DFT results

rhombohedral NaLi2InF6 in R3 | r²SCAN | formation energy: -3.02 eV per atom
LiAgAlInS4 in I-4 | mBJ | theoretical band gap: 2.78 eV
orthorhombic RbScGaF7 in Amm2, uniaxially strained by -2.4% along [001] | GGA-PBEsol | volume: 13.3 Å³ per atom
hexagonal uranous-uranic oxide, starting from the Amm2 structure | r²SCAN | net magnetic moment: 0.18 μB per atom
tetragonal KAgH3 in I4/mmm | evGW0@r²SCAN | theoretical band gap: 1.07 eV
orthorhombic Zn7S3Se4 in Imm2, +1% (001) biaxial strain, out-of-plane dimension fixed | GGA-PBEsol | hole mass (harmonic mean over directions): 0.298 m_e | energy relative to the unstrained cell: 1.670 meV/atom | mean in-plane stress, positive in tension: 1.464 GPa
CaYLi2Pb2 in P-3m1 | r²SCAN | volume: 25.0 Å³ per atom
Pt2RuAl4 in R3m | MACE-MPA-0 (machine-learned potential) | shear modulus (Hill average): 52.07 GPa | Young's modulus (Hill average): 139.6 GPa | elastic constant C11: 193.7 GPa | elastic constant C12: 111.3 GPa | elastic constant C13: 102.3 GPa | elastic constant C33: 319.0 GPa